DFT results

In4BSb5 (Imm2) was studied in DFT-r2SCAN, where its formation energy per atom equals -0.02 eV per atom.

hexagonal ScTiRh intermetallic (P-62m) was studied in HSE03, where its atomic volume equals 18.0 A^3/atom.

BaSb2Al2O7 (R32) (-2.4% uniaxial strain along [11-20]) was studied in DFT-PBEsol, where its lowest optical-branch frequency at the BZ center (negative for an imaginary mode) equals 43.54 1/cm, its ε∞ (isotropic average) equals 3.549 and its n_avg (long-wavelength limit, mean over directions) equals 1.884.

Within MACE-MPA-0 (machine-learned potential), monoclinic ordered Ag2GeTe0.5S2.5 (Cm) is found to have a highest Γ-point phonon frequency of the simulation cell of 362.9 1/cm and a mixing enthalpy with respect to Cmc21 Ag2GeS3 and Cmc21 Ag2GeTe3 of 5.704 meV per atom.

Within DFT-r2SCAN, monoclinic MoTaNb2W4 intermetallic (C2/m) is found to have an atomic volume of 16.5 A^3/atom.

Experiment gives unstrained CdTe (F-43m) a band gap of 1.45 eV (bulk). Within DFT-HSE06, sphalerite-type cadmium(II) telluride (uniaxial [110] strain of +4.5%) is found to have a computed min. direct gap of 1.363 eV.

rhombohedral RaSrSTe (R3m) was studied in DFT-HSE06, where its computed min. direct gap equals 2.982 eV and its reciprocal of the direction-averaged inverse hole effective mass equals 0.498 mₑ.

Within DFT (LDA), rhombohedral cesium potassium silver antimonide Cs3K2AgSb2 (R-3m) is found to have a formation energy per atom of -0.47 eV per atom.